Calculated properties

## HfTa2Si6 (space group No. 21), (011) surface plane
r2SCAN results
surface energy per unit area: 2.22 J/m2

## Mn3Co4Al (space group No. 139), (213) surface plane
r2SCAN results
surface energy per unit area: 2.49 J/m2

## La3Au7Ge4 (space group No. 12), (51-2) surface plane
r2SCAN results
remark: perhaps lowered by a distortion
surface energy per unit area: 0.83 J/m2

## Cu3Ga3Te4Se2 (space group C2), (510) surface
r2SCAN results
surface energy per unit area: 0.41 J/m2

## CaHf3N4 (space group No. 139), (001) surface plane
r2SCAN+rVV10 results
surface energy per unit area: 1.68 J/m2

## hexagonal Cs2NaFeF6 (space group No. 166), (01-12) surface plane
r2SCAN+U results
surface energy per unit area: 0.30 J/m2

## InGa2AlO6 (space group No. 8), (010) surface plane
r2SCAN results
surface energy per unit area: 1.61 J/m2

## Pt7Sn(SO4)8 (space group P-1), (10-1) surface
r2SCAN results
remark: perhaps lowered by a distortion
surface energy per unit area: 0.59 J/m2

## LaScSe3 (space group No. 62), (100) surface plane
r2SCAN+rVV10 results
surface energy per unit area: 0.59 J/m2

## Zr3O (space group No. 182), (21-31) surface plane
r2SCAN results
surface energy per unit area: 1.92 J/m2

## Gd8CoAl7O24 (space group No. 2), (1-10) surface plane
r2SCAN results
surface energy per unit area: 1.70 J/m2

## Rb2Pb2Te3 (space group No. 62), (001) surface plane
r2SCAN+rVV10 results
surface energy per unit area: 0.27 J/m2

## CuGe2P3 (space group No. 9), (001) surface plane
r2SCAN+rVV10 results
remark: may be polar
surface energy per unit area: 1.04 J/m2

## normal spinel magnesium indium sulfide, (100) surface plane
r2SCAN+rVV10 results
remark: may be polar
surface energy per unit area: 0.89 J/m2

## antiperovskite Fe3RhN, (210) surface plane
r2SCAN results
surface energy per unit area: 2.05 J/m2

## CaAg2Bi2 (space group Cmcm), (010) surface
r2SCAN+rVV10 results
surface energy per unit area: 0.60 J/m2

## orthorhombic SrSnO3 (space group Pnma), (001) surface
r2SCAN+rVV10 results
surface energy per unit area: 1.61 J/m2

## W11Al4 (space group P-1), (211) surface
r2SCAN results
surface energy per unit area: 2.87 J/m2

## Ag2GeS3 (space group No. 36), (010) surface plane
r2SCAN results
surface energy per unit area: 0.28 J/m2

## HgIn4Te3 (space group No. 215), (210) surface plane
r2SCAN+rVV10 results
surface energy per unit area: 0.40 J/m2

## L10 VPt, (100) surface plane
r2SCAN results
surface energy per unit area: 2.60 J/m2

## Cu16Al15AsSe16S16 (space group No. 5), (201) surface plane
r2SCAN results
surface energy per unit area: 0.50 J/m2

## UNi2Ge2 (space group No. 139), (105) surface plane
r2SCAN results
surface energy per unit area: 1.38 J/m2

## Hf3NbMn8 (space group No. 156), (10-10) surface plane
r2SCAN results
surface energy per unit area: 2.10 J/m2

## BaPt4Ge2 (space group No. 136), (100) surface plane
r2SCAN+rVV10 results
surface energy per unit area: 1.02 J/m2

## Zr2Ni6Cu (space group No. 12), (11-1) surface plane, ISPIN = 1
r2SCAN results
surface energy per unit area: 2.29 J/m2

## Zr3S (space group No. 86), (001) surface plane
r2SCAN results
surface energy per unit area: 1.67 J/m2

## MgCd3S4 (space group No. 215), (110) surface plane
r2SCAN results
surface energy per unit area: 0.52 J/m2

## PdSc4O8 (space group Cmmm), (100) surface
r2SCAN+U+rVV10 results
remark: perhaps lowered by a distortion
surface energy per unit area: 0.49 J/m2

## ZrCrMn (space group Pm), (20-1) surface
r2SCAN results
surface energy per unit area: 2.02 J/m2

## Nd2Ni2Al (space group Immm), (112) surface, no spin
r2SCAN results
surface energy per unit area: 1.13 J/m2

## Ca3Pd4As4 (space group No. 71), (017) surface plane
r2SCAN results
surface energy per unit area: 0.77 J/m2